With DFT-PBEsol, we obtain for Pb substituting for Si (site 1 of 2) in Ti2SiMoC4 (space group P3m1) (1 in 6) a substitution energy of 2.27 eV.

Calculations on a Cd substitutional on Pd (Cd_Pd) in PdNi₆ (space group No. 139) (1 in 5) with DFT-PBEsol yield a substitution energy of 0.07 eV.

Calculations on a Pd substitutional on Sn (Pd_Sn) in stannite Cu₂CdSnS₄ (1 in 4) with rev-vdW-DF2 (remark: doubtful: it includes the strain energy of another functional's geometry) yield a substitution energy of 1.68 eV.

Calculations on a Sb substitutional on Ag (Sb_Ag) in RhAgF₆ (space group No. 148) (1 in 4) with PET-OMat-S (machine-learned potential) yield a substitution energy of -4.05 eV.

With DFT-PBEsol, we obtain for a Ta substitutional on Nb (Ta_Nb) (site 1 of 3) in Nb₅Ru (space group No. 12) (1 in 20) a substitution energy of -0.11 eV.

Calculations on Co substituting for Fe in LaFeCN (space group P4/nmm) (1 in 8) with DFT-PBEsol (remark: doubtful: the cells may be in different spin or electronic states, so their differences needn't come from the stated change) yield a substitution energy of -0.22 eV.

Calculations on a Pb substitutional on Mo (Pb_Mo) (14-fold site) in Mo₄Cr₃ (space group No. 65) (1 in 16) with OFR2 (remark: doubtful: it includes the strain energy of another functional's geometry) yield a substitution energy of 1.98 eV.

Calculations on an In substitutional on Zn (In_Zn) (site 1 of 2) in CrZn₆ (space group No. 139) (1 in 24) with SevenNet-0 (machine-learned potential) yield a substitution energy of 0.27 eV.

Calculations on an In substitutional on Ga (In_Ga) (next to 4 As) in Ga₃Al₃P₄As₂ (space group No. 115) (1 in 12) with PET-OMat-S+D3(BJ) (machine-learned potential) yield a substitution energy of 0.49 eV.

Calculations on Br substituting for Se in Hf4AlC2Se (space group P-6m2) (1 in 4) with OFR2 (remark: doubtful: it includes the strain energy of another functional's geometry) yield a substitution energy of 1.29 eV.

Calculations on a Sr substitutional on Ca (Sr_Ca) (next to 3 Ir and 10 Sn) in Ca₂RuIrSn₄ (space group No. 38) (1 in 8) with PET-MAD-S 1.6 (machine-learned potential) yield a substitution energy of 0.16 eV.

Calculations on an As substitutional on Bi (As_Bi) in BaBi₂Al₂O₇ (space group No. 155) (1 in 8) with hybrid DFT (HSE06) yield a substitution energy of -0.96 eV.

Calculations on an In substitutional on Cd (In_Cd) in PrNi₄Cd (space group No. 216) (1 in 4) with BEEF-vdW (remark: doubtful: it includes the strain energy of another functional's geometry) yield a substitution energy of -1.79 eV.

With TM, we obtain for Ir substituting for Zn in chalcopyrite ZnGeP2 (space group I-42d) (1 in 8) (remark: doubtful: it includes the strain energy of another functional's geometry) a substitution energy of 1.08 eV.

With DFT-PBEsol, we obtain for a Ta substitutional on Ti (Ta_Ti) in Ti₃Pd (space group No. 223) (1 in 24) a substitution energy of 0.15 eV.

With DFT (r2SCAN), we obtain for a Cd substitutional on In (Cd_In) in ZrRhNiIn (space group No. 216) (1 in 8) a substitution energy of 0.61 eV.